At the HSE06-D3(BJ) on r²SCAN+rVV10 geometries level, an individual CH4 molecule on an unsupported, one-atom-thick h-BN membrane perforated by removing one six-atom ring, with each of the 6 rim atoms bonded to one hydrogen atom (in its physisorption well on the way out) shows a calculated E_gap(Γ) for a sheet supercell of 72 atoms of 5.67 eV.